DFT results

PBEsol+D3(BJ) run on Pu2Pd2In (No. 127) (remark: not the ground state) finished: density of states within about 0.2 eV of the Fermi energy = 3.187 states/eV per atom, spin polarization around the Fermi energy = 81.98 %, maximum site-projected spin moment = 4.758 Bohr magnetons
rSCAN run on Ge3TeSeS4, 2D sheet (remark: doubtful) finished: VBM depth below vacuum = 6.0 eV